Calculated properties

Task: estimate the DFT (PBEsol) result for tetragonal Co₃CuAl₂ (P4mm).
Answer: ΔEf -0.24 eV/atom

Task: estimate the r2SCAN meta-GGA result for monoclinic LiSc₂RuO₆ (P2₁/c) (remark: not the ground state).
Answer: computed maximum bandgap in the neighbourhood of the Fermi energy 0.783 eV and computed E_gap (HOMO-LUMO) 0.783 eV

Task: estimate the DFT (PBEsol) result for Zn substituting for Ag (site 2 of 4) in Ag4Al7 (P1) (1 in 12).
Answer: N(E) within ~0.4 eV of EF 0.298 states/eV per atom

Task: estimate the r2SCAN meta-GGA result for a neutral gallium self-interstitial (Gaᵢ) in monoclinic Ga₃Al₅PAs₇ (Pm) (calculated in a cell of 32 atoms).
Answer: maximum host-atom displacement 0.224 Å

Task: estimate the r2SCAN+SOC result for a neutral germanium vacancy (V_Ge) (next to 1 Mo, 5 Si and 4 W) in tetragonal W₃MoGe₄Si₄ (P4mm) (calculated in a cell of 48 atoms).
Answer: N(E) within ~0.4 eV of EF 0.253 states/eV per atom

Task: estimate the EAM (force field) result for tetragonal Fe₂CoPt₇Ni₄ (P4mm).
Answer: shear modulus (VRH average) 58.07 GPa, aggregate Young's modulus Y (VRH) 159.9 GPa, elastic constant C11 312.7 GPa, elastic constant C12 153.5 GPa, elastic constant C13 197.3 GPa and elastic constant C33 235.5 GPa

Q: What does DFT (PBEsol) give for monoclinic Sc₂CrC₂ (C2/m)?
A: The ΔEf is -0.42 eV/atom.

Q: What does MS1 give for FeCuPd8Pt (Cm)?
A: The N(E) within ~0.4 eV of EF is 0.985 states/eV per atom, the spin polarisation of the electronic states near the Fermi level is -17.66 % and the maximum local spin moment is 3.510 μ_B.

Q: What does r2SCAN meta-GGA give for a neutral gallium vacancy (V_Ga) (next to 1 Ga and 3 P) in monoclinic Ga₃P₂As (C2/m) (relative to the pure elements, supercell of 36 atoms)?
A: The formation energy is 3.22 eV.

Task: estimate the DFT-LDA result for rhombohedral In₄Al₃P₆As (R3m).
Answer: computed maximum bandgap in the neighbourhood of the Fermi energy 1.060 eV and computed E_gap (HOMO-LUMO) 1.060 eV

Q: What does HSE06 hybrid DFT give for orthorhombic Pb₄Sn₄SeS₅Te₂ (Fmm2) (remark: doubtful: it includes the strain energy of another functional's geometry)?
A: The formation energy referenced to the Pmm2 phases of Pb₂Sn₂S₃Te and Pb₂Sn₂Se₃Te is 6.326 meV atom⁻¹.

Task: estimate the DFT-LDA result for Zr3Ta3NiGe2 (P-62m).
Answer: computed band gap 0.00 eV

Q: What does PET-MAD-S 1.6 (machine-learned potential) give for Zr5Cu2Al (I4/mmm)?
A: The softest optical mode frequency at q = 0 (negative if unstable) is 64.72 cm^-1.

Q: What does r2SCAN meta-GGA give for a neutral Co-on-Y antisite (next to 8 Ni) in Y3CoNi2 (P4/mmm) (24-atom cell)?
A: The N(E) within ~0.4 eV of EF is 0.610 states/eV per atom.

Task: estimate the HSE06 hybrid DFT result for tetragonal Mg₅Pb₃S₄Se₂Te₂ (I4mm) (remark: doubtful: it includes the strain energy of another functional's geometry).
Answer: ΔEf -0.88 eV/atom

Q: What does HSE06 hybrid DFT give for a neutral interstitial fluorine atom (Fᵢ) in monoclinic Ca₂CrPO₇ (Cm) (calculated in a cell of 33 atoms)?
A: The computed E_gap (HOMO-LUMO) is 1.214 eV, the total spin moment ms of the cell is 2 μ_B and the maximum local spin moment is 0.967 μ_B.